{"compound": "Ga for Ge in the film (site 6, with 3 Ti, 1 Ge and 2 Si as neighbours) at a contact of amorphous Ti0.33(Si,Ge)0.67 on Si0.5Ge0.5, sample 3", "method": "a tunnelling model on r2SCAN (VASP, unrelaxed)", "base-10 logarithm of the contact resistivity in Ω·cm²": -8.93}